Calculated properties

1. Sn-substituted Pbca ZrO₂ (antipolar orthorhombic), Sn/(all cations) = 18.8%, fully relaxed Zr₂₆Sn₆O₆₄ supercell, one special quasi-random structure: r2SCAN (remark: not checked against measurements) calculated energy gap (counting any defect levels) 3.9 eV
2. wurtzite Al₀.₇₅Sc₀.₂₅N doped with 8.33% La on the cation sites, (0001) film, εxx = εyy = +1%, single SQS cell (Al₃₂Sc₁₂La₄N₄₈), lowest unconstrained switching pathway found, 48 f.u. switched: HSE06 on r2SCAN+rVV10 geometries calculated energy gap (at the transition state) 3.5 eV
3. HfO₂, orthorhombic, space group Pbcn (No. 60), +2% biaxial strain relative to the polar phase's (001) plane, lowest-energy orientation for this phase: PBEsol (remark: not checked against measurements) calculated energy gap 4.3 eV
4. orthorhombic Pca2_1 HfO₂:Zr with Zr on 75% of cation sites and the dopants put into adjacent cation planes in turn, the planes normal to the polar phase's c axis, Zr₂₄Hf₈O₆₄ periodic cell, no epitaxial constraint, relaxed lattice: HSE06 calculated energy gap (counting any defect levels) 5.6 eV
5. Ni-substituted Pbca HfO₂ (antipolar orthorhombic), Ni/(all cations) = 9.38%, compensating O vacancy site fraction = 4.69%, fully relaxed Hf₂₉Ni₃O₆₁ supercell, one special quasi-random structure: HSE06 on r2SCAN+rVV10 geometries (remark: not checked against measurements; an electronic state is unsure) calculated energy gap (counting any defect levels) 3.9 eV
6. V- and N-doped o-Hf₀.₅Zr₀.₅O₂ (Pca2₁), V on 6.25% of cation sites and N on 3.12% of anion sites, unstressed, a single quasi-random Hf₁₅Zr₁₅V₂O₆₂N₂ supercell, uniform P reversal in which polar and spacer layers trade places: HSE06 on r2SCAN+rVV10 geometries (remark: another path to the same state is lower) calculated energy gap (at the transition state) 4.0 eV
7. tetragonal ZrO₂:Sc,Nb (P42/nmc, 3.12% Sc and 3.12% Nb relative to all cations), fully relaxed Zr₃₀ScNbO₆₄ supercell, one special quasi-random structure: LDA (remark: not checked against measurements) calculated energy gap (counting any defect levels) 3.4 eV
8. tetragonal P42/nmc ZrO₂ with Ga substituting 6.25% of the cation sites and charge-compensating vacancies on 1.56% of the O sites, Zr₃₀Ga₂O₆₃ SQS supercell, one configuration, matched to the polar phase's (001) plane at -2% biaxial strain, own lowest-energy orientation: HSE06 on r2SCAN+rVV10 geometries (remark: not checked against measurements) calculated energy gap (counting any defect levels) 5.6 eV
9. perovskite-phase SrSnO₃, (001) film, biaxial ε∥ = +2%, SG Pnma: DD-PBE0 on r2SCAN+rVV10 geometries (remark: not checked against measurements) calculated energy gap 3.8 eV
10. cation-codoped polar orthorhombic ZrO₂ containing Ga (6.25% of cation sites) and Nb (6.25% of cation sites), σ = 0, Zr₂₈Ga₂Nb₂O₆₄ SQS (one configuration), homogeneous P reversal through P4_2/nmc: HSE06 on r2SCAN+rVV10 geometries calculated energy gap (at the transition state) 4.8 eV
11. perovskite-phase SrHfO₃, (001) film, biaxial ε∥ = +1%, SG Pnma: DD-PBE0 on r2SCAN+rVV10 geometries (remark: not checked against measurements) calculated energy gap 6.3 eV
12. HfO₂:Si (space group P42/nmc, 12.5 at.% Si on a cation basis, dopants successively filling neighboring cation planes ⊥ the polar phase's a axis), Hf₂₈Si₄O₆₄ periodic cell, no epitaxial constraint, relaxed lattice: r2SCAN (remark: not checked against measurements; the tetragonal cell is distorted, and is tetragonal only on average) calculated energy gap (counting any defect levels) 4.9 eV
13. monoclinic (P21/c) ZrO2 with La on 6.25% of the cation sites and Nb on 6.25% of the cation sites, clamped to the polar phase's (001) plane at -2% biaxial strain, in its own lowest orientation, one quasi-random Zr28La2Nb2O64 cell: HSE06 on r2SCAN+rVV10 geometries (remark: not checked against measurements) calculated energy gap (counting any defect levels) 4.7 eV
14. wurtzite Zn₀.₆₇Mg₀.₃₃O with 2.08% of the anions replaced by S, fully relaxed Zn₃₂Mg₁₆O₄₇S supercell, one special quasi-random structure: LDA (remark: the same calculation in HSE06 missed its lab check) calculated energy gap (counting any defect levels) 1.5 eV
15. monoclinic (P21/c) ZrO2 with Sc on 6.25% of the cation sites and Ta on 6.25% of the cation sites, stress-free, one quasi-random Zr28Sc2Ta2O64 cell: PBEsol (remark: not checked against measurements) calculated energy gap (counting any defect levels) 3.5 eV
16. Al-Ta co-doped m-HfO₂ (P21/c), 6.25 cat% Al and 6.25 cat% Ta, fully relaxed Hf₂₈Al₂Ta₂O₆₄ supercell, one special quasi-random structure: PBEsol (remark: not checked against measurements) calculated energy gap (counting any defect levels) 3.6 eV
17. tetragonal (P42/nmc) HfO₂ co-doped with Y on 3.12% and Gd on 3.12% of the cation sites, with compensating vacancies on 1.56% of the O sites, fully relaxed Hf₃₀YGdO₆₃ supercell, one special quasi-random structure: HSE06 on r2SCAN+rVV10 geometries (remark: not checked against measurements; 4f levels left out) calculated energy gap (counting any defect levels) 6.1 eV
18. rock-salt MgO supercell with 2 of its 16 Mg atoms replaced by Be, (111) thin film clamped to the TiN substrate lattice, modeled by one SQS in space group P1: DD-PBE0 on r2SCAN+rVV10 geometries (remark: not checked against measurements) calculated energy gap 7.6 eV
19. an antiparallel bilayer of WSe2 in AbA CbC stacking, sites lettered from the bottom, anions in capitals: HSE06 on r2SCAN+rVV10 geometries (remark: not checked against measurements) calculated energy gap 2.0 eV
20. polar orthorhombic (Pca21) Hf0.5Zr0.5O2 with Ce on 6.25% of the cation sites, (111) film at 0% biaxial strain, one quasi-random Hf15Zr15Ce2O64 cell: LDA (remark: not checked against measurements) calculated energy gap (counting any defect levels) 2.1 eV
21. tetragonal P42/nmc ZrO₂ with Tm substituting 18.8% of the cation sites and charge-compensating vacancies on 4.69% of the O sites, fully relaxed Zr₂₆Tm₆O₆₁ supercell, one special quasi-random structure: HSE06 (remark: not checked against measurements; the tetragonal cell is distorted, and is tetragonal only on average; nearer to cubic than to tetragonal; 4f levels left out) calculated energy gap (counting any defect levels) 5.4 eV
22. wurtzite AlN with 12.5% Zn and 12.5% Si on the cation sublattice, fully relaxed Al₃₆Zn₆Si₆N₄₈ supercell, one special quasi-random structure: LDA (remark: the same calculation in HSE06 missed its lab check) calculated energy gap (counting any defect levels) 2.9 eV
23. stack of 5 MoS₂ monolayers arranged as AbA CaC AcA CbC BcB, stacking written from the bottom layer up, anion sites capitalized: optB86b-vdW (remark: not checked against measurements) calculated energy gap 1.0 eV
24. tetragonal (P42/nmc) Hf₀.₂₅Zr₀.₇₅O₂ with uncompensated O vacancies on 4.69% of the O sites, fully relaxed Zr₂₄Hf₈O₆₁ supercell, one special quasi-random structure: HSE06 (remark: not checked against measurements) calculated energy gap (counting any defect levels) 1.5 eV
25. HfO₂ in the polar orthorhombic Pca2_1 structure with Sc replacing 6.25% of the cations and O vacancies on 1.56% (compensating) and 1.56% (uncompensated) of the O sites, unstressed, a single quasi-random Hf₃₀Sc₂O₆₂ supercell, uniform P reversal in which polar and spacer layers trade places: HSE06 on r2SCAN+rVV10 geometries (remark: another path to the same state is lower) calculated energy gap (at the transition state) 2.3 eV
26. polar orthorhombic Hf₀.₅Zr₀.₅O₂ (space group 29) with cation-site Mg at 3.12% and compensating O vacancies on 1.56% of the O sublattice, (001)-oriented film at -1% biaxial strain, single Zr₁₆Hf₁₅MgO₆₃ special quasirandom structure: HSE06 on r2SCAN+rVV10 geometries (remark: not checked against measurements) calculated energy gap (counting any defect levels) 5.3 eV
27. rutile TiO2 with 3 Si for Ti in 8 formula units, one quasi-random cell, stress-free, space group P-1: DD-PBE0 on r2SCAN+rVV10 geometries (remark: not checked against measurements; functionals give different space groups) calculated energy gap 3.4 eV
28. (21-30)-oriented 180° domain wall in ZnSe with the wurtzite structure, IDB* wall with one kink per 2.5 unit cells, moving by kink propagation: r2SCAN+rVV10 (remark: not checked against measurements; small changes of the gap are unreliable) calculated energy gap (of a single domain, on the supercell's k-mesh) 1.9 eV, calculated energy gap (with the walls, on the supercell's k-mesh) 2.0 eV, ΔE_VBM relative to a single domain -0.01 eV, Ec − Ec(single domain) 0.03 eV
29. Sr₄Ti₃O₁₀:La,Al (RP structure, 1 La_Sr and 1 Al_Ti per 2 f.u.), space group C2, fully optimized lattice, most stable atomic arrangement found: DD-PBE0 on r2SCAN+rVV10 geometries (remark: not checked against measurements) calculated energy gap 3.5 eV
30. the 180° domain wall on (11-20) in wurtzite GaN, the armchair inversion boundary: HSE06 on r2SCAN+rVV10 geometries (remark: not checked against measurements; small changes of the gap are unreliable) calculated energy gap (of a single domain, on the supercell's k-mesh) 3.2 eV, calculated energy gap (with the walls, on the supercell's k-mesh) 3.2 eV, ΔE_VBM relative to a single domain 0.03 eV, Ec − Ec(single domain) 0.04 eV
31. SrTiO₃/LaAlO₃ superlattice (perovskite structure, (110) orientation), 3 and 1 cation planes in turn, stress-free, space group Pmma: HSE06 on r2SCAN+rVV10 geometries (remark: not checked against measurements) calculated energy gap 3.6 eV
32. polar orthorhombic Hf₀.₅Zr₀.₅O₂ (space group 29) with cation-site La at 6.25% and compensating O vacancies on 1.56% of the O sublattice, (001) film, εxx = εyy = +1%, single SQS cell (Hf₁₅Zr₁₅La₂O₆₃), lowest unconstrained switching pathway found, 32 f.u. switched: HSE06 on r2SCAN+rVV10 geometries calculated energy gap (at the transition state) 5.0 eV